{"formula": "CoPtSi4 (cobalt platinum silicide)", "sg": "#166", "case": "(11-20) surface, 7.8 Å thick layer", "xc": "r2SCAN", "D(E) averaged from about 0.2 eV below to about 0.2 eV above E_F [states/eV per atom]": 0.390}
{"formula": "RbLaO2 (rubidium lanthanum oxide)", "sg": "#166", "case": "N atom occupying an O lattice site (NO), 1 out of 14", "xc": "PBE", "remark": "doubtful", "maximum spin magnetic moment on a single atom [Bohr magnetons]": 0.518}